First-principles data

RhPdIn2 [P4/mmm] by DFT-r2SCAN → V_zz(Rh) 1.69 ×10²¹ V/m², EFG asymmetry (Rh) 0.00, V_zz(Pd) 1.31 ×10²¹ V/m², EFG asymmetry (Pd) 0.00, magnitude of the Pd quadrupole coupling constant 20.9 MHz, frequency of the uppermost Pd NQR line 6.27 MHz